{"compound": "diamond cubic Si", "space_group": "Fd-3m", "system": "Au on Si's site next to N on Si's site, charge +1, spin 1/2, about C1 symmetry, nucleus: Si with 3 Si at 2.32 to 2.37 Å and 1 Au at 2.42 Å, 4.07 Å from the atom with the most spin", "method": "HSE06", "remark": "the isotropic part lacks core polarization", "smallest-magnitude principal value of the ²⁹Si hyperfine tensor [MHz]": -30.3, "²⁹Si A-tensor principal component of second-largest magnitude [MHz]": -32.2, "²⁹Si principal hyperfine coupling constant of largest magnitude [MHz]": -97.0}
{"compound": "4H-SiC", "system": "Cl-for-C substitution complexed with a Si vacancy, 4H polytype, charge +1, spin 1, on the hexagonal site of Si and the quasi-cubic site of C, about Cs symmetry, nucleus: Si with 4 C at 1.83 to 1.91 Å, 3.18 Å from the atom with the most spin, mean of 2 alike", "method": "HSE06", "remark": "the isotropic part lacks core polarization", "smallest-magnitude principal value of the ²⁹Si hyperfine tensor [MHz]": 9.71, "²⁹Si A-tensor principal component of second-largest magnitude [MHz]": 10.3, "²⁹Si principal hyperfine coupling constant of largest magnitude [MHz]": 10.5}